First-principles data

1. Si(111) with each top Si singly capped by OH, 5.2 OH per nm² of which are replaced by F, removal of one surface atom as SiF4(g), 1.15 nm² supercell: RPBE//r2SCAN+rVV10 (remark: not checked against measurements; an upper bound) minimum removal energy over the sites sampled, any ligands coming from the surface 4.07 eV
2. pristine (10-10) face of GaN, ordered monolayer of the phosphonic acid C11H25O3P (R-PO(OH)2 → RPO3H* + H*, R = undecyl, H* on a surface anion), areal density 3.04 nm⁻², 1-molecule supercell: optB88-vdW on rev-vdW-DF2 geometries (remark: not checked against measurements; protons moved, so the layer isn't quite the equation's product) SAM formation energy per molecule vs the unfunctionalized surface and gas-phase precursor (negative if exothermic) -6.45 eV
3. m-HfO2, substitutional Tc impurity at the Hf site, charge -2, spin 1/2, about C1 symmetry, nucleus: O with 3 Hf at 2.08 to 2.12 Å, 2.66 Å from the atom with the most spin: HSE06 ¹⁷O principal hyperfine coupling constant (smallest in magnitude) -27.5 MHz, intermediate-magnitude principal value of the ¹⁷O hyperfine tensor -27.6 MHz, principal component of A(¹⁷O) with the largest absolute value -44.5 MHz, core spin-polarisation contribution to A_iso(¹⁷O) 3.94 MHz
4. interstitially incorporated Sn in amorphous LaAlO3, charge state +2, EF at midgap, averaged over the lowest-energy site of each cell: HSE06 on r2SCAN geometries (remark: not checked against measurements; a learned potential made the glass) solution energy (atomic Sn reference) -2.36 eV
5. surface decomposition of CH3F* to CH3* + F* on the Al termination of NiAl(100): RPBE//rev-vdW-DF2 (remark: not checked against measurements) ΔE_rxn (species adsorbed separately) -3.06 eV
6. CoSi (space group P213, No. 198), unsupported (111) film with a thickness of 1.77 nm, made, 28-atomic-layer slab, asymmetrically terminated, top ending in Co and truncated 0.71 Å above the next Si layer: r2SCAN (remark: not checked against measurements; magnetic here, unlike the bulk, perhaps spuriously) energy per atom relative to the bulk crystal at 0 K 0.176 eV atom⁻¹, surface excess energy based on nominal area at 0 K 2.37 J/m²
7. amorphous ternary oxide containing indium and zinc in a mole ratio of 1 to 1, hydroxyl's O at interstitial H (charge -1; with two electrons trapped on metals): LAK ΔSCF on r2SCAN geometries (remark: a learned potential made the glass; without the cell's charged background, about 0.2 eV higher per unit of positive charge; most sites may ionize in a larger cell; some sites aren't minima in HSE06; most sites include a lasting rearrangement of the glass; most sites are probably less stable than at charge +1) average O 1s binding energy shift of 30 sites with respect to the O average in the defect-free film 1.18 eV, XPS binding-energy shift of O 1s from the oxygen average in the defect-free film (lowest value among 30 sites) 0.19 eV, O 1s core-level binding energy shift relative to the O average in the defect-free film (maximum over 30 sites) 1.93 eV, average O 1s binding energy shift of the 4 O atoms coordinated by 2 In, with respect to the O average in the defect-free film 1.10 eV, average O 1s binding energy of the 8 sites bonded to 2 In and 1 Zn minus the average for O in the defect-free film 1.21 eV, average O 1s binding energy shift of the 7 O atoms coordinated by 3 In, with respect to the O average in the defect-free film 1.47 eV
8. alpha-Al2O3 (space group R-3c, No. 167), pair made of Hf substituting for Al and Zr substituting for Al (Hf(Al)–Zr(Al)), charge +1, spin 1/2, about C3 symmetry, nucleus: Zr with 6 O at 2.02 to 2.18 Å, part of the defect and with the most spin: HSE06 (remark: not checked against measurements) e²qQ/h (⁹¹Zr) -15.8 MHz, quadrupolar asymmetry parameter ηQ 0.00
9. pristine Al(111), C atom (bonded to 2 H, N and C; one of 4 alike) of intact adsorbed Hf(NEtMe)4, surface coverage 0.69 nm⁻²: PBEsol ΔSCF on r2SCAN+rVV10 geometries (remark: its lab check passed, but had no case like this) C 1s BE (vs. EF, one-point calibration to experiment) 286.03 eV
10. baddeleyite (ZrO2), pair made of Si substituting for Zr and Sr substituting for Zr (Si(Zr)–Sr(Zr)), charge -2, C1 symmetry, local vibrational mode: the 2nd highest of 3, mainly a stretch of O-Si: r2SCAN (remark: its lab check passed, but had no case like this; the structure may be metastable in r2SCAN) harmonic wavenumber ν̃ 920 cm-1, ω_harm (defect ²⁸Si → ³⁰Si) 911 cm-1, harmonic frequency ω with an O atom 1.63 Å away from the defect's Si labeled as ¹⁸O instead of ¹⁶O 892 cm-1
11. Ni(CH3CH(CH3)NCHCHNC(CH3)CH3)(iPr-dad) adsorbed on Ni/Si-terminated NiSi(010) (axes b < a < c), iPr-dad: 1,4-diisopropyl-1,4-diazabutadiene: rev-vdW-DF2 (remark: some starts fell apart, so it may be short-lived) net Bader charge of the adsorbate -2.71 e, adsorbate-induced work function change, one adsorbate per 1.73 nm² -1.37 eV, harmonic ν_max of the adsorbate 3130 cm-1
12. solid Fe(C6H6O)(CO)3 (C6H6O has SMILES C=c1ccoc1=C), P2/c phase, molecular solid, 4 formula units in each primitive cell: rev-vdW-DF2 (remark: this method missed its lab check on differences between like compounds; melting and decomposition are ignored; this method overstates metal-organics' vapor pressures, on average over tenfold; this functional's sublimation energies depend on the pseudopotentials) log10 of the vapor pressure in Pa at -25 °C -0.2, log10 of the vapor pressure in Pa at 25 °C 2.4, log10 of the vapor pressure in Pa at 75 °C 4.3, solid–vapour equilibrium temperature at 1 Torr 292 K
13. RuSi (space group Pm-3m, No. 221), isolated [111] nanowire with a diameter of 0.87 nm, made, 24-atom Ru12Si12 repeat unit: r2SCAN (remark: this method missed its lab check on elements' work functions) electron work function 4.59 eV
14. amorphous Ga2O3, O atom (bonded to 3 Ga at 1.87 to 1.93 Å) (the highest in coupling of 3 such), quenched structure 8, no defects: r2SCAN (remark: such values missed their lab check; a learned potential made the glass) ¹⁷O C_Q 5.86 MHz, ηQ 0.69
15. amorphous In-Ga-Zn oxide (In:Ga:Zn = 1:1:2), Zn atom (bonded to 4 O; 2.59 Å from the defect) at interstitial H (charge -1; as a hydroxyl; nearest metals Zn at 2.4 Å, Zn at 2.5 Å, Zn at 2.6 Å, Zn at 2.7 Å and In at 2.8 Å): LAK on r2SCAN geometries (remark: such values missed their lab check; a learned potential made the glass; it may ionize in a larger cell; metals trap two of the electrons, and in HSE06 such forms are almost never as stable as charge +1) ⁶⁷Zn quadrupole coupling constant (C_Q) 22.1 MHz
16. elementary step HCOOH* → HCO* + OH* over Rh(211) in the presence of 9.4 preadsorbed CO species per nm², supercell area of 1.07 nm²: optB88-vdW//rev-vdW-DF2 (remark: not checked against measurements) ΔE_rxn (species adsorbed separately) 0.58 eV